DFT results

formula, space group, functional, n-type DOS effective mass [m₀], 300 K effective density of conduction-band states N_C [cm^-3], ΔE to next CB (same spin) [eV], effective hole mass [m₀], DOS effective mass m*_DOS (holes) [m₀], N_v at 300 K [cm^-3]
Cs2K3IrO6, C2/m, DFT-r2SCAN, 13, 1.1e+21, 0.33, 15, 11, 8.8e+20